Computed values

compound, system, method, remark, result
Pd5B2 on InAlP2(001), -, r2SCAN with HSE06 band edges, this method failed its lab check, electron barrier 1.16 eV; hole barrier 1.07 eV
"lutetium monosilicide on top of silicon(110), with segregated Sb", -, r2SCAN meta-GGA, -, interface energy 0.99 J/m²
"cubic cadmium selenide (100) grown on CdZnTe2(001) [zincblende (100)], fit 4", -, r2SCAN+rVV10 with HSE06 band edges, not checked against measurements, valence offset (film less substrate) -0.73 eV; conduction offset (film less substrate) -0.87 eV
CaAu5 on top of gallium nitride (0001), -, r2SCAN with HSE06 band edges, this method failed its lab check, electron barrier 1.23 eV; hole barrier 1.92 eV
ScAlN2(100) [wurtzite (11-20)] covered by platinum silicide (100), -, r2SCAN+rVV10 with HSE06 band edges, this method failed a lab check: a barrier's change between two metals on one substrate, electron barrier 2.20 eV; hole barrier 2.01 eV
lead selenide (100) on a hexagonal molybdenum ditelluride (0001) substrate, -, r2SCAN+rVV10, -, work of separation 0.41 J/m²; shortest distance across 3.75 Å; interface dipole -0.08 eV
magnesium titanate (10-14) grown on gadolinium orthogallate (100), -, r2SCAN+rVV10 with HSE06 band edges, 4f levels left out, valence offset (film less substrate) -0.14 eV; conduction offset (film less substrate) -0.70 eV
monoclinic hafnium oxide (10-1) on an iron(110) substrate, -, r2SCAN+rVV10, this method missed its lab check, electronic permittivity of the film along the normal 4.43
Hg0.0625Mg0.9375S0.6875Se0.3125/Hg0.5Zn0.5S0.625Se0.375 grown on GaAs(001), -, HSE06+SOC, -, electron barrier from the first layer into the second -1.272 eV; hole barrier from the first layer into the second -0.907 eV; calculated first layer's gap 3.421 eV; calculated second layer's gap 1.242 eV
W in place of Ti at the interface of TiSi(111) on Si(001), 1.12×10¹⁴ per cm², HSE06 hybrid DFT, an idealized interface; the same calculation in r2SCAN failed its lab check, "energy relative to the main interface site (in place of Ti, in the second atomic layer of TiSi) 0.00 eV; energy relative to the main interface site (in place of Ti, in the interior of TiSi) 0.50 eV"
"N in place of Si at the interface of SiO2 on Si(111), abrupt model", 1.95×10¹⁴ per cm², r2SCAN meta-GGA, another sort of site lies lower; energies inside the oxide are probably several eV too high; an idealized interface; this method failed its lab check, "energy relative to the main interface site (in place of O, in the interface) -0.54 eV; energy relative to the main interface site (in place of O, in the interior of SiO2) 0.30 eV; energy relative to the main interface site (in place of Si, in the interior of SiO2) 12.78 eV"
P63/mmc Zr(10-11) on Pnma YCuS2(100), -, r2SCAN+rVV10 with HSE06 band edges, this method failed a lab check: a barrier's change between two metals on one substrate, electron barrier 0.74 eV; hole barrier 1.91 eV